Calculated properties

HSE run on Sc2Se3 [Fddd, no. 70], +2% biaxial strain parallel to (001), zero out-of-plane strain finished: calculated direct gap Eg,dir = 1.584 eV, strain energy = 6.610 meV per atom, avg. in-plane stress (+ = tension) = 2.189 GPa; vs experiment: unstrained Sc2Se3 (Fddd): band gap 2.13 eV
r2SCANh run on GeSe2 [I-42d, no. 122], under an applied pressure of 2 GPa finished: calculated direct gap Eg,dir = 2.762 eV; vs experiment: GeSe2 (P21/c) at ambient pressure: band gap 2.5 eV (crystalline)